An O atom (of a hydroxyl; neighbours In at 2.19 Å (which has 6 O), In at 2.32 Å (5 O), In at 2.41 Å (6 O); H at 0.985 Å; 0.98 Å from the defect) at two interstitial H from a split H2 (charge 0; as one H on metal and a hydroxyl; the metals nearest to either H are Zn at 1.7 Å, Zn at 2.0 Å, In at 2.5 Å, In at 2.6 Å and In at 2.6 Å) in amorphous In-Ga-Zn oxide (In:Ga:Zn = 5:1:3) was studied in r2SCAN ΔSCF (remark: a learned potential made the glass), where its O 1s core-level binding energy shift relative to the O average in the defect-free film equals 1.40 eV. Within G0W0@ωB97X-D3(BJ)//ωB97X-D3(BJ), gaseous BCl3(NHMe2) (name: trichloro(dimethylamine)boron) (remark: not checked against measurements) is found to have a vertical ionization energy from occupied level 14 (counted from the HOMO, degenerate levels as one) of 23.0 eV, a vertical ionization energy from occupied level 15 (counted from the HOMO, degenerate levels as one) of 24.3 eV, a vertical ionization energy from occupied level 16 (counted from the HOMO, degenerate levels as one) of 24.4 eV, a vertical ionization energy from occupied level 17 (counted from the HOMO, degenerate levels as one) of 24.4 eV, a vertical ionization energy from occupied level 18 (counted from the HOMO, degenerate levels as one) of 25.5 eV and a vertical ionization energy from occupied level 19 (counted from the HOMO, degenerate levels as one) of 30.9 eV. Within ωB97M-V//r2SCAN+rVV10, the ligand transfer F* + NbCl5 → Cl* + NbFCl4, which hands Cl to a top Zr atom (originally bonded to 5 F and 3 O) on fluorinated m-ZrO2(-111), F areal density 18.0 × 10¹⁴ cm⁻² (periodic surface cell, 1.33 nm² in area) (remark: r2SCAN+rVV10 missed its lab check on barriers; a higher saddle may lie on the way; other bonds change too; the product has a lower form; the starting site has a lower form; the surface is metastable, as it has a lower form) is found to have an effective activation energy Ea,eff (largest uphill climb from any state to a later one, desorption included) of 1.78 eV. Within r2SCAN, R3m InGaZnO4 with 11.1% of the Zn atoms replaced by La (1.4×10²¹ cm⁻³) (Ga and Zn on separate crystal planes, periodically arranged neutral dopants, cell fixed to the undoped r2SCAN one, spin-orbit interaction omitted) (remark: not checked against measurements) is found to have a v_doped/v_undoped (band velocity at the Fermi surface, supercell folding corrected) of 0.99, a Bloch character of the unfolded band at the Fermi energy of 94 %, a relative La weight in the band's Fermi-surface states of 1.1 % and a projection of the pristine host band onto the atom the dopant replaces, at the Fermi surface of 0.8 %. The reaction SiCl4 → SiCl3* + Cl* (dissociative adsorption) on bare α-Al2O3(0001) (1.37 nm² cell) was studied in r2SCAN+rVV10 (remark: charges from the smooth valence density), where its net Bader charge of the reacting O at the TS equals -1.57 e, its net Bader charge of the reacting Al at the TS equals 2.46 e, its net Bader charge of the reacting Si at the TS equals 2.81 e and its net Bader charge of the reacting Cl at the TS equals -0.74 e. One N2 molecule in amorphous SiOₓ with x = 1.5 (modelled as Si44O66) (at one cell's lowest site, centred 3.02 Å from the nearest atom of the undisturbed glass, closest contact N to O 2.94 Å) was studied in r2SCAN+rVV10 (remark: not checked against measurements; the glass is a bond-switching model), where its solution energy E_sol (gas-phase reference, negative = bound) equals -0.26 eV and its zero-point vibrational energy (ZPVE) correction to the solution energy equals 0.03 eV. The Sc–Mg complex (Sc_Si–Mg_Si) in 4H-carborundum (4H host, +1 charge state, spin-2 center at hexagonal and quasi-cubic Si sites, symmetry close to Cs) was studied in HSE06 (remark: the ground state is unsure), where its total spin-up minus spin-down population of the C atoms equals 3.60 electrons, its total spin-up minus spin-down population of the Mg atoms equals 0.16 electrons, its total spin-up minus spin-down population of the Sc atoms equals 0.13 electrons and its total spin-up minus spin-down population of the Si atoms equals 0.11 electrons. The ligand transfer F* + Si(CH3)3(NMe2) → NMe2* + SiF(CH3)3, which hands NMe2 to a top Al atom (originally bonded to 5 F) on α-AlF3(01-12), five-coordinated site (periodic surface cell, 1.92 nm² in area) was studied in ωB97M-V//r2SCAN+rVV10 (remark: not checked against measurements; the product has a lower form), where its reaction energy from the separated reactants to the separated products equals 1.02 eV and its ΔE_des of the gaseous product equals 1.67 eV. a V_O defect in the vicinity of the polar-face 4H-SiC/nitrided SiO2 interface (0.4 Å into the amorphous SiO2 from interface 1, the Si face, (0001), of 4H-SiC against nitrided SiO2, total charge 0, reaction: Si-Si + HCl → Si-Cl + H-Si) was studied in r2SCAN (remark: one path at one site in one model; may include a change elsewhere in the stack; not checked against measurements), where its ΔEIS vs. neutral site + HCl(g) equals 0.17 eV, its energy of the transition state with respect to the neutral site plus free HCl equals 0.90 eV and its ΔEFS vs. neutral site + HCl(g) equals -0.89 eV. Within r2SCAN+rVV10//rev-vdW-DF2, the step SiH3Cl* → SiH2Cl* + H* on Cp-precovered CoSi(100) (Co/Si termination, 1.9 Cp nm⁻²) (slab area 1.56 × 10⁻¹⁴ cm² per cell) (remark: not checked against measurements; it may split as it lands; the slab's lower magnetic state isn't used) is found to have a ΔE_rxn (species adsorbed separately) of -0.19 eV. The reaction Ga* + 3 F* + 2 HCOOH(g) → Ga vacancy + GaF(HCOO)2(g) + 2 HF(g) at a top Ga atom (originally bonded to 6 F) on hexacoordinate site on the (01-12) face of GaF3 (periodic surface cell, 2.01 nm² in area) was studied in RPBE//r2SCAN+rVV10 (remark: r2SCAN+rVV10 missed its lab check on which materials etch), where its energy of the overall reaction per atom removed equals 1.84 eV. Within PBEsol (partly with r2SCAN force constants) + T-matrix and Boltzmann transport, a Co interstitial defect in cubic boron monoarsenide [No. 216] (1 × 10^20 defects per cm^3, each with charge +1 and 2 unpaired electrons, no phonon scattering by free carriers) (remark: the same calculation in r2SCAN missed its lab check on dopants that give free carriers; leaves out scattering by the defect's spin or reorientation; from a small supercell, whose images affect the defect strongly) is found to have a relative reduction in κph (300 K) of 88 % and an additional thermal resistivity at 300 K of 5.7 m K/kW. Within r2SCAN, an O atom (bonded to 1 In and 2 Ga; 3.64 Å from the defect) at interstitial H (charge -1; as H on metal; nearest metals Ga at 1.6 Å, Ga at 2.9 Å, In at 3.4 Å, In at 3.4 Å and Ga at 3.5 Å) in a-InGaO (In:Ga = 1:5) (remark: not checked against measurements; a learned potential made the glass; usually not the lowest form at this charge; without the cell's charged background, about 0.2 eV higher per unit of positive charge; with the core hole its sign may differ) is found to have an initial-state O 1s core-level binding energy shift relative to the O average in the defect-free film of 0.25 eV and an O 1s BE shift (initial state only, same atom, defective minus pristine) of 0.05 eV. An O atom (bonded to 3 Al at 1.73 to 1.89 Å; 3.0 Å from the defect's centre; 3.8 Å into the amorphous Al2O3 from the interface) at an O vacancy with 2 N in place of 2 O beside it (charge +3; spin moment 1 μB; 0.8 Å into the amorphous Al2O3 from the interface) in a stack of amorphous InGaZn4O7 capped with amorphous Al2O3 was studied in r2SCAN ΔSCF on HSE06 geometries (remark: atoms' shifts narrowly missed their lab check; one small model of the interface; the mean of any spin-split line; includes a wider rearrangement of the stack; atoms move off their sites), where its ΔBE (O 1s, same atom, with defect minus without) equals 1.46 eV. F on O's site in amorphous In-Ga-Zn oxide (In:Ga:Zn = 1:3:6) (at an O site originally bonded to Ga at 1.93 Å, Zn at 1.96 Å, Zn at 1.99 Å, Zn at 2.05 Å) was studied in DD-PBE0 (remark: a learned potential made the glass; not checked against measurements; one site in one model; one of its charges may have a lower form; includes a lasting rearrangement of the glass), where its transition level ε(-/+) measured down from the CBM equals -0.65 eV. An In atom (bonded to 5 O at 2.11 to 2.34 Å; 2.8 Å from the defect's centre; 3.4 Å into the amorphous In2O3 from the interface) at an O vacancy with 2 N in place of 2 O beside it (charge +5; spin moment 1 μB; 0.7 Å into the amorphous In2O3 from the interface) in a stack of amorphous In2O3 capped with amorphous HfO2 was studied in PBEsol ΔSCF on HSE06 geometries (remark: atoms' shifts narrowly missed their lab check; one small model of the interface; includes a wider rearrangement of the stack; an unsure alignment; atoms move off their sites; the defect has rebonded away from its first site), where its ΔEB^initial(In 3d) vs. the same atom without the defect equals 0.94 eV and its final-state component of the In 3d CLS vs. the same atom in the defect-free cell equals -0.23 eV. the aqueous oxidation of the Si-Si bond of Si(OH)3-Si(OH)3 (a cluster model of silicon) by peracetic acid (3 further explicit waters, etchant at 1 mol/L, multistep oxidation) was studied in ωB97M-V/C-PCM//B3LYP-D4 (remark: this method missed its lab check), where its overall free-energy barrier ΔG‡ (25 °C, largest climb from the reactants or any earlier minimum) equals 90.1 kJ mol⁻¹ and its log10 of the Eyring rate constant per bond (s⁻¹) at 25 °C and 1 M etchant equals -3.0. the elementary step HCOOH* → COOH* + H* on C6H6-covered Mo(110) with 1.7 preadsorbed C6H6 per nm² (slab area 1.75 × 10⁻¹⁴ cm² per cell) was studied in RPBE//rev-vdW-DF2 (remark: not checked against measurements), where its ΔE_rxn (species adsorbed separately) equals -0.49 eV. A Zn atom (bonded to 3 O; to 4 O without the defect; 1.82 Å from the defect) at an O vacancy with one H 2.4 Å away (charge -1; as H on metal; the missing O was bonded to 1 In and 3 Zn; the metals nearest to the vacant site are In at 1.7 Å, Zn at 1.8 Å, Zn at 2.0 Å, Zn at 2.3 Å and In at 3.3 Å) in amorphous In-Zn oxide (In:Zn = 1:3) was studied in r2SCAN (remark: such values missed their lab check; a learned potential made the glass; it may ionize in a larger cell; metals trap two of the electrons, and in HSE06 such forms are almost never as stable as charge +1), where its ⁶⁷Zn NMR quadrupolar coupling parameter C_Q equals 15.4 MHz and its EFG asymmetry parameter η equals 0.55. a thermal Ni(Me-amd)2/SiH4 ALD process for NiSi on the Ni,Si-terminated (010) face of NiSi, with lattice axes chosen so that b < a < c (doses: 10 Pa for 2 s then 100 Pa for 10 s, with 5 s purges, Me-amd: N,N'-dimethylacetamidinate) was studied in a mean-field microkinetic model on r2SCAN+rVV10//rev-vdW-DF2 (worse than guessing on published processes) (remark: this model missed its lab check; growth from the precursor alone may be false; the precursor already loosens a ligand as it lands; the model has no sink for the precursor's carbon, so any that stays limits growth; saturation is unsure, as dense layers rebuild the surface; self-limited growth, off the film's composition, with solid Si3N4 favoured; the amount may depend on the film's assumed reach), where its net Ni deposition per ALD cycle at 200 °C equals 24 atoms/nm² and its net Si deposition per ALD cycle at 200 °C equals 48 atoms/nm². Fluorine atoms randomly occupying copper lattice sites in cubic Cu (copper) [No. 225] (12.0 defects per 100 lattice sites) was studied in PBEsol (remark: the lattice partly rebuilt itself on relaxing), where its density ρ equals 8.37 g/cm^3 and its relative volume difference from the pristine crystal with the same number of sites (uncertain by 0.5 percentage points or more) equals 2.0 %. Migration of the Sn interstitial in cubic WN (tungsten mononitride) [No. 221] was studied in r2SCAN, where its Bader atomic charge of tin in the transition-state configuration equals 0.11 e, its local magnetic moment on Sn in the transition state equals 0 μB, its transition-state relaxation volume equals 24.6 Å^3, its closest Sn-W contact in the saddle-point configuration equals 2.43 Å and its closest Sn-N contact in the saddle-point configuration equals 2.86 Å. A Zn atom (bonded to 4 O and 1 H; to 4 O without the defect; 2.21 Å from the defect) at an O vacancy holding one H (charge +1; as H on metal; the missing O was bonded to 2 Ga and 1 Zn; nearest metals Ga at 1.8 Å, Ga at 1.9 Å, Zn at 2.6 Å, Zn at 2.9 Å and Ga at 3.3 Å) in amorphous Ga-Zn oxide (Ga:Zn = 1:1) was studied in r2SCAN (remark: not checked against measurements; a learned potential made the glass; without the cell's charged background, about 0.2 eV higher per unit of positive charge; with the core hole its sign may differ), where its initial-state Zn 1s core-level binding energy shift relative to the Zn average in the defect-free film equals 0.48 eV and its Zn 1s BE shift (initial state only, same atom, defective minus pristine) equals 0.06 eV. interstitial H near the interface of HfSiO4 on Si(001) (3.7 Å into the Si from interface 1, the upper (001) face of Si against HfSiO4, bonded to 2 Si at charge +1, bonded to 1 Si at charge -1) was studied in HSE06 (remark: one site in one model; its depth differs with its charge; this method missed its lab check), where its spacing of the (q/q−1) and (q+1/q) charge transition levels, U_eff = ε(q/q−1) − ε(q+1/q), at q = 0 equals -0.72 eV.